Calculated properties

formula	symmetry	method	result
LaPt<sub>3</sub>Si<sub>2</sub>	C2/m	r²SCAN	N(E<sub>F</sub>) 0.44 per eV per atom
VCo2Pt6	Fmmm	r²SCAN	site-resolved magnetic moment (V) -1.08 μB; site-resolved magnetic moment (Co) 2.12 μB